We ran HSE on Ga on Sn's site in rutile SnO2 [P42/mnm] (charge +1, spin 1, about C2v symmetry, nucleus: O with 1 Ga at 1.98 Å and 2 Sn at 2.09 Å, 2.8 Å from the atom with the most spin, mean of 2 alike) and found that its Fermi contact hyperfine coupling a_iso of ¹⁷O is -3.30 MHz, its ¹⁷O axial hyperfine parameter b with A∥ = a + 2b is -2.91 MHz, its ¹⁷O quadrupole coupling constant is 6.37 MHz, its η is 0.15, its spin density integrated over the atom's Voronoi cell is 0.047 electrons and its integrated s spin density inside the atomic PAW sphere is 0.001 electrons. When CHCCHC(a) → 2 CHC(a) over Ir(211) is calculated with rev-vdW-DF2 (remark: this method missed its lab check), the energy barrier for the surface reaction from the adsorbed initial state is 1.43 eV. When the breaking of the germanium–silicon bond of Ge(OSiH3)3-SiH3, a cluster mimicking SiGe covered by its native oxide, by the HF2⁻ ion in water (microsolvated by 3 extra waters, 1 mol/L etchant, associative route) is calculated with r²SCAN-D4/SMD//B3LYP-D4 (remark: this method missed its lab check; B3LYP-D4 and ωB97M-V disagree, so the saddle may be misplaced; ωB97M-V's barriers for Ge and SiGe are far above those from measured etch rates), the overall free-energy barrier ΔG‡ (25 °C, largest climb from the reactants or any earlier minimum) is 143.7 kJ mol⁻¹ and the log₁₀(k_TST/s⁻¹) per bond (25 °C, [etchant] = 1 M) is -12.4. We ran rev-vdW-DF2 on CH3C(CH)O on the N/Ti-terminated (100) surface of TiN and found that its net charge of the adsorbed species by Bader analysis is -1.02 e, its adsorption-induced work function shift Δφ for a surface area of 1.07 nm² per adsorbate is 0.46 eV and its wavenumber of the stiffest harmonic adsorbate mode is 3037 cm-1.